formula	functional	shortest Rh-C distance (centre to ligand) [Å]	longest Rh-C distance (centre to ligand) [Å]	intrinsic atomic orbital charge on the central Rh [e]	Bader charge on the central Rh [e]
gaseous Rh(CH2CHCH2)3	PBE0-D3(BJ)	2.123	2.215	0.80	0.53